Calculated properties

compound, symmetry, case, method, result, experiment
GaAs, -, -, GFN1-xTB (tight binding), G_VRH 28.00 GPa; VRH Young's modulus 72.10 GPa; C11 83.54 GPa; C12 43.05 GPa; C44 34.80 GPa; ν (Hill average) 0.287, "shear modulus = 48.8 GPa (zincblende, isotropic polycrystal average), Young's modulus = 117 GPa, C11 = 119 GPa (cubic, 298 K), C12 = 53.8 GPa (cubic, single crystal), C44 = 59.4 GPa (zinc blende), Poisson's ratio = 0.24"
HfZrTi2N4, "I-4m2, #119", -, r²SCAN, density of states within about 0.4 eV of the Fermi energy 0.406 states/eV per atom, -
MnGa2S4, -, "Cu substituting for Mn in a sheet, 1 in 4", GGA-PBE, density of states within about 0.4 eV of the Fermi energy 0.292 states/eV per atom; spin polarization P close to the Fermi level 34.12 %; total spin magnetic moment of the cell 12.85 μB; largest single-site spin moment (m_max) 3.718 μB, -
Cd2HgS3, P3m1, "neutral Hg-on-Cd antisite (site 2 of 2), under -1% of biaxial strain in the (0001) plane ({111} on the underlying cubic axes), 24-atom cell", GLLB-SC, theoretical width of the largest electronic gap close to E_F 1.050 eV; theoretical HOMO-LUMO gap 1.050 eV, -